{"formula": "PtPd2Ni9", "sg": "P4/mmm, no. 123", "xc": "DFT-r2SCAN", "N(E) within ~0.4 eV of EF [states/eV per atom]": 1.161, "spin polarization near EF [%]": -74.99, "highest spin moment of any atom [Bohr magnetons]": 0.879}